First-principles data

| Crystal | Symmetry | Theory | Cell volume per atom [Å³ per atom] |
|---|---|---|---|
| ZrTiMoLi | F$\bar{4}$3m | r²SCAN+D3(BJ)-ATM | 17 |